LDA run on WMoSeTe3 (P3m1), I substituting for Te (site 2 of 3), 1 in 12 (remark: doubtful: it includes the strain energy of another functional's geometry) finished: ΔE_sub = 0.57 eV
LAK run on LiPd2Tl (I4/mmm), In substituting for Tl, 1 in 8 (remark: doubtful: it includes the strain energy of another functional's geometry) finished: ΔE_sub = -1.14 eV